* SnGa4Sb2Te in #121: r2SCAN+rVV10 largest eigenvalue of κ_lat (r2SCAN, phonon BTE, T = 300 K) 14.77 W m-1 K-1
* Mg2Ge2Sb3P in C2: r2SCAN largest eigenvalue of κ_lat (r2SCAN, phonon BTE, T = 300 K) 8.36 W m-1 K-1
* GaBe2CuSe4 in #121: r2SCAN largest eigenvalue of κ_lat (r2SCAN, phonon BTE, T = 300 K) 17.79 W m-1 K-1, r2SCAN isotope effect P = (κ_pure − κ_nat)/κ_nat on the lattice thermal conductivity at 300 K 4.3 %
* ZnSrOSe in #186: r2SCAN largest eigenvalue of κ_lat (r2SCAN, phonon BTE, T = 300 K) 5.68 W m-1 K-1
* CdCa3O4 in #65: r2SCAN largest eigenvalue of κ_lat (r2SCAN, phonon BTE, T = 300 K) 11.41 W m-1 K-1
* Ag2ZnSiSe4 in I-4: r2SCAN largest eigenvalue of κ_lat (r2SCAN, phonon BTE, T = 300 K) 0.60 W m-1 K-1
* AlCuTe2 in #122: r2SCAN largest eigenvalue of κ_lat (r2SCAN, phonon BTE, T = 300 K) 9.91 W m-1 K-1
* GaGeO3 in #162: r2SCAN largest eigenvalue of κ_lat (r2SCAN, phonon BTE, T = 300 K) 30.03 W m-1 K-1
* ordered Mg0.75Zn0.25O in #221: r2SCAN largest eigenvalue of κ_lat (r2SCAN, phonon BTE, T = 300 K) 23.12 W m-1 K-1
* Nb3LaO9 in #11: r2SCAN largest eigenvalue of κ_lat (r2SCAN, phonon BTE, T = 300 K) 2.06 W m-1 K-1
* Cd5SeS4 in R3m: r2SCAN largest eigenvalue of κ_lat (r2SCAN, phonon BTE, T = 300 K) 8.39 W m-1 K-1
* InZnAsS in #160: r2SCAN+rVV10 largest eigenvalue of κ_lat (r2SCAN, phonon BTE, T = 300 K) 8.74 W m-1 K-1
* GeSe2 in Fdd2: r2SCAN largest eigenvalue of κ_lat (r2SCAN, phonon BTE, T = 300 K) 0.56 W m-1 K-1
* Cu2ZnO4 in I41/amd, temperature: 300: r2SCAN largest eigenvalue of κ_lat (r2SCAN, phonon BTE, T = 300 K) 32.49 W m-1 K-1, direction-averaged phonon thermal conductivity of the isotopically pure crystal at 300 K from the Boltzmann transport equation with r2SCAN 25.00 W m-1 K-1, four-phonon contribution to the total scattering rate of heat-carrying phonons at 300 K (BTE, r2SCAN) 6.3 %, phonon mean-free-path at a normalised accumulated thermal conductivity of 0.5 at 300 K (Peierls–Boltzmann equation, r²SCAN) 50.4 nm, lattice contribution to the thermal conductivity along a at 300 K (Boltzmann transport, r2SCAN functional) 32.49 W m-1 K-1, lattice thermal cond. κ_latt ∥ b (T = 300 K, r2SCAN, Boltzmann eq.) 32.49 W m-1 K-1
* NbO5As in #85: r2SCAN largest eigenvalue of κ_lat (r2SCAN, phonon BTE, T = 300 K) 10.86 W m-1 K-1
* SiSe in #14, temperature: 300: r2SCAN+rVV10 largest eigenvalue of κ_lat (r2SCAN, phonon BTE, T = 300 K) 14.87 W m-1 K-1, direction-averaged phonon thermal conductivity of the isotopically pure crystal at 300 K from the Boltzmann transport equation with r2SCAN 8.98 W m-1 K-1, four-phonon contribution to the total scattering rate of heat-carrying phonons at 300 K (BTE, r2SCAN) 17.9 %, phonon mean-free-path at a normalised accumulated thermal conductivity of 0.5 at 300 K (Peierls–Boltzmann equation, r²SCAN) 18.8 nm, lattice contribution to the thermal conductivity along a at 300 K (Boltzmann transport, r2SCAN functional) 1.57 W m-1 K-1, lattice thermal cond. κ_latt ∥ b (T = 300 K, r2SCAN, Boltzmann eq.) 14.87 W m-1 K-1
* wurtzstannite CdCu2GeS4: r2SCAN+rVV10 largest eigenvalue of κ_lat (r2SCAN, phonon BTE, T = 300 K) 4.93 W m-1 K-1
* InMg2AgS4 in #8: r2SCAN+rVV10 largest eigenvalue of κ_lat (r2SCAN, phonon BTE, T = 300 K) 2.36 W m-1 K-1
* Bi7Cs3Se12 in #8: r2SCAN largest eigenvalue of κ_lat (r2SCAN, phonon BTE, T = 300 K) 0.90 W m-1 K-1
* Hg2MgTe3 in #44, temperature: 300: r2SCAN+rVV10 largest eigenvalue of κ_lat (r2SCAN, phonon BTE, T = 300 K) 0.74 W m-1 K-1, direction-averaged phonon thermal conductivity of the isotopically pure crystal at 300 K from the Boltzmann transport equation with r2SCAN 0.63 W m-1 K-1, four-phonon contribution to the total scattering rate of heat-carrying phonons at 300 K (BTE, r2SCAN) 35.0 %, phonon mean-free-path at a normalised accumulated thermal conductivity of 0.5 at 300 K (Peierls–Boltzmann equation, r²SCAN) 24.4 nm, lattice contribution to the thermal conductivity along a at 300 K (Boltzmann transport, r2SCAN functional) 0.74 W m-1 K-1, lattice thermal cond. κ_latt ∥ b (T = 300 K, r2SCAN, Boltzmann eq.) 0.49 W m-1 K-1
* ordered Mg0.5Cd0.5S in #115: r2SCAN largest eigenvalue of κ_lat (r2SCAN, phonon BTE, T = 300 K) 13.14 W m-1 K-1
* orthorhombic InS in Pnnm: r2SCAN+rVV10 largest eigenvalue of κ_lat (r2SCAN, phonon BTE, T = 300 K) 8.41 W m-1 K-1
* ordered In0.875Al0.125P in #216: r2SCAN+rVV10 largest eigenvalue of κ_lat (r2SCAN, phonon BTE, T = 300 K) 35.25 W m-1 K-1
* Al2C3N6 in #167: r2SCAN largest eigenvalue of κ_lat (r2SCAN, phonon BTE, T = 300 K) 18.84 W m-1 K-1, r2SCAN isotope effect P = (κ_pure − κ_nat)/κ_nat on the lattice thermal conductivity at 300 K 0.09 %